Calculations on Hf2C in Fd-3m with r2SCAN meta-GGA yield a DOS(E_F) (with SOC) of 0.32 per eV per atom and a spin-orbit-corrected cohesive energy E_coh of 7.32 eV/atom.
With r2SCAN+rVV10 and r2SCAN, we obtain for Cu2InGaTe2Se2 in C2 an average electronic permittivity ε_el of 11.29.
With r2SCAN and HSE06, we obtain for Gd4Zr3O12 in P-1 a highest infrared-active longitudinal optical mode frequency of 720 cm^-1.
With r2SCAN + spin-orbit coupling, we obtain for Ag2CdSnSe2S2 in Fmm2 (remark: The undoped crystal's own electrons and holes change the coefficient by 10 μV/K or more up to 10¹⁹ per cm³ at 600 K and up to 10²⁰ at 900 K, and the second set's often at heavier doping and lower temperature too. Those values, of which some even have their sign reversed, hang on the gap, and on giving electrons and holes the same relaxation time. r2SCAN usually makes a gap too narrow. HSE06 gives these bands a gap of 0.91 eV) a c-axis electrical conductivity per relaxation time σ/τ of the undoped material at 300 K of 0.0016 ×10¹⁸ per Ω m s, a c-axis electrical conductivity per relaxation time σ/τ of the undoped material at 600 K of 0.13 ×10¹⁸ per Ω m s and a c-axis electrical conductivity per relaxation time σ/τ of the undoped material at 900 K of 0.69 ×10¹⁸ per Ω m s.
Calculations on the XPS C 1s signal of rock-salt TiC in Fm-3m (reference: graphite, in space group 194) with r2SCAN meta-GGA yield a core-level binding energy referenced to the Fermi level of 281.37 eV, a core-level shift of -3.03 eV, an initial-state contribution to the core-level shift of -1.64 eV and a screening contribution to the core-level shift of -1.39 eV.
Calculations on electron carriers in RuPS in P2_1/c with HSE06 + spin-orbit coupling yield a Seebeck coefficient at 300 K and a carrier concentration of 1e+18 cm⁻³ of -564 μV K⁻¹, a Seebeck coefficient at 300 K and a carrier concentration of 1e+19 cm⁻³ of -368 μV K⁻¹, a Seebeck coefficient at 300 K and a carrier concentration of 1e+20 cm⁻³ of -191 μV K⁻¹ and a Seebeck coefficient at 300 K and a carrier concentration of 1e+21 cm⁻³ of -73 μV K⁻¹.
With r2SCAN+rVV10, we obtain for BaCaAg2As2 in P-3m1 (calculated at 300 K) a frequency at 50% cumulative lattice thermal conductivity for 100 nm grains of 57 cm^-1 and a frequency at 90% cumulative lattice thermal conductivity for 100 nm grains of 99 cm^-1.
Calculations on CdBeS2 in I-42d with r2SCAN meta-GGA yield a max. longitudinal piezo coefficient e of 0.20 C/m², a maximum longitudinal piezoelectric strain coefficient of 2.1 pC/N, a maximum shear piezoelectric coefficient d of 3.8 pC/N, a magnitude of the hydrostatic piezoelectric coefficient d_h of 0.0 pC/N, a piezoelectric voltage constant g_33 maximized over crystal orientation of 26.9 mV m/N and a (k_t²)_max of 0.4 %.